Formula & System & Theory & Remark & Mean optical permittivity \\
\hline
polar orthorhombic (Pca21) ZrO2 with S on 3.12% of the anion sites & unstrained Zr$_{32}$O$_{62}$S$_{2}$ supercell & LDA & not checked against measurements & 5.78 \\
monoclinic (P21/c) HfO2 with Al on 12.5% of the cation sites and compensating vacancies on 3.12% of the O sites, with the dopants filling adjacent cation planes in turn, normal to the polar phase's a axis & unstrained Hf$_{28}$Al$_{4}$O$_{62}$ supercell & PBEsol & not checked against measurements & 4.74 \\
monoclinic (P21/c) HfO2 with Y on 6.25% of the cation sites, Gd on 6.25% of the cation sites and compensating vacancies on 3.12% of the O sites & stress-free, one quasi-random Hf28Y2Gd2O62 cell & r²SCAN+rVV10 & not checked against measurements & 4.47 \\
tetragonal (P42/nmc) phase of ZrO$_{2}$ doped with Ba on 6.25% of cation sites, with 3.12% of the O sites vacant for charge compensation & ε$_{xx}$ = ε$_{yy}$ = -2% referred to the polar phase's (111) plane, this phase's own lowest-energy orientation, one SQS realization, Zr$_{30}$Ba$_{2}$O$_{62}$ & LDA & not checked against measurements; the tetragonal cell is distorted, and is tetragonal only on average & 5.49 \\
tetragonal P42/nmc phase of Hf$_{0.5}$Zr$_{0.5}$O$_{2}$ with Y (6.25% of cation sites) and Ti (3.12% of cation sites), charge-balanced by vacancies on 1.56% of the O sublattice & fully relaxed, single Zr$_{15}$Hf$_{14}$Y$_{2}$TiO$_{63}$ SQS & HSE06 & not checked against measurements & 4.57 \\
monoclinic (P21/c) HfO2 with La on 6.25% of the cation sites and Mo on 3.12% of the cation sites & stress-free, one quasi-random Hf29La2MoO64 cell & LDA & not checked against measurements & 5.16 \\
tetragonal (P42/nmc) HfO2 with Ce on 12.5% of the cation sites, with the dopants filling adjacent cation planes in turn, normal to the polar phase's b axis & stress-free, Hf28Ce4O64 cell & LDA & not checked against measurements & 5.57 \\
Sn-doped monoclinic ZrO$_{2}$ (P21/c) with 3.12% of cation sites substituted & fully relaxed, single Zr$_{31}$SnO$_{64}$ SQS & HSE06 & not checked against measurements & 4.51 \\